Calculated properties

Task: estimate the r²SCAN ΔSCF on r²SCAN+rVV10 geometries result for a Cl atom (bonded to Ta of the surface; one of 2 alike) of reacted GeCl4 (split into Cl2Ge (on Ta) and 2 × Cl (on Ta)) on distorted cubic TaN(100) without adsorbates (coverage 0.65 per nm²) (remark: its lab check passed, but had no case like this; the thin slab distorts; the surface is metastable, as it has a lower form; the slab is probably too thin, so it may be 0.4 eV off; other products may be lower).
Answer: core-level Cl 2p3/2 binding energy (from the Fermi level, calibrated to one measured line) 198.36 eV